First-principles data

[r²SCAN+rVV10] α-potassium nitrate (space group #62), (101) face: γ_surf = 0.24 J m⁻²
[r²SCAN+rVV10] SbTeSe3 (space group #2), (011) face: γ_surf = 0.25 J m⁻²
[r2SCAN meta-GGA] Sr2IrO4 (distrontium iridium tetroxide) (space group #139), (100) face: γ_surf = 1.04 J m⁻²
[r2SCAN meta-GGA] MgScAlO4 (space group #160), (10-11) face: γ_surf = 1.32 J m⁻²
[r2SCAN meta-GGA] Au2Al3 (space group P-3m1), (01-12) surface: γ_surf = 0.86 J m⁻²
[r2SCAN meta-GGA] Sc3CoGa5 (space group Amm2), (031) surface: γ_surf = 1.49 J m⁻²
[r²SCAN+rVV10] Ti3NbAl2 (space group #164), (0001) face: γ_surf = 2.36 J m⁻²
[r2SCAN meta-GGA] Cd5Al2Te8 (space group #119), (310) face (remark: perhaps lowered by a distortion): γ_surf = 0.37 J m⁻²
[r2SCAN meta-GGA] Lu3Al (space group #194), (10-10) face: γ_surf = 1.18 J m⁻²
[r²SCAN+rVV10] Ta2Be3Zn (space group #194), (20-23) face: γ_surf = 3.14 J m⁻²
[r2SCAN meta-GGA] NiAs-type PtPb, (20-21) face: γ_surf = 0.85 J m⁻²
[r2SCAN meta-GGA] CaMg2F6 (space group P-31m), (2-1-12) surface: γ_surf = 0.77 J m⁻²
[r2SCAN meta-GGA] Si3C (space group #115), (101) face: γ_surf = 0.76 J m⁻²
[r2SCAN meta-GGA] Nb2CuSi2 (space group #127), (310) face: γ_surf = 1.80 J m⁻²
[r2SCAN meta-GGA] DyCd2 (space group P6/mmm), (10-11) surface: γ_surf = 0.96 J m⁻²
[r²SCAN+rVV10] Ag2CuAsS4 (space group #82), (001) face: γ_surf = 0.46 J m⁻²